First-principles data

DFT (r2SCAN) run on TiAg3 (P4/nmm) finished: atomic volume = 17.2 Å³ per atom
DFT (r2SCAN) run on CsMo3S3 (P63/m) finished: atomic volume = 24.3 Å³ per atom